First-principles data

Task: estimate the LDA+U result for an ultrathin sheet of NpOI (P4/nmm) (3-layer).
Answer: magnetic moment 1.33 Bohr magnetons per atom

Task: estimate the r²SCAN+rVV10+SOC result for the neutral Va_Ta defect (site 1 of 2) in zirconium tantalum aluminum carbide (Zr₃Ta₂AlC₂) (P3m1) (cell size N_atoms = 32).
Answer: electronic DOS in a window of about ±0.4 eV centered on the Fermi energy 0.534 states/eV per atom